Simulation summary

* amorphous Si<sub>2</sub>N<sub>2</sub>O surface with NH<sub>2</sub>, OH and NH densities of 1.7, 3.4 and 3.4 nm⁻², respectively, Br atom (bonded to Hf; one of 4 alike) of intact adsorbed HfBr4, surface coverage 0.85 nm⁻²: HSE06 ΔSCF on r2SCAN+rVV10 geometries (remark: its lab check passed, but had no case like this; one small patch, and a learned potential made the glass; the surface is metastable, as it has a lower form) Br 3d5/2 core-level binding energy (CLBE, from the surface's pre-adsorption vacuum level, aligned to one measured peak) 73.90 eV
* GaN(10-10), with one NH2 on each top Ga and one H on each top N, Br atom (no bond to the surface; accepting 5 H bonds from N) of reacted HBr (split into Br (with no bond to the surface) and H (on N)), coverage 1.01 per nm²: r2SCAN ΔSCF on r2SCAN+rVV10 geometries (remark: its lab check passed, but had no case like this; other products may be lower) Br 3d5/2 core-level binding energy (CLBE, from the surface's pre-adsorption vacuum level, aligned to one measured peak) 71.82 eV
* hydroxylated (0001) surface of α-Al<sub>2</sub>O<sub>3</sub> with a bridging OH density of 15.3 nm⁻², Br atom (in Br5Ta; bonded to Ta; accepting 2 H bonds from O; one of 5 alike) of reacted TaBr5 (turned into Br5HOTa (with OH from the slab, with no bond to the surface)), surface coverage 0.73 nm⁻²: PBEsol ΔSCF on r2SCAN+rVV10 geometries (remark: its lab check passed, but had no case like this; other products may be lower) Br 3d5/2 core-level binding energy (CLBE, from the surface's pre-adsorption vacuum level, aligned to one measured peak) 73.06 eV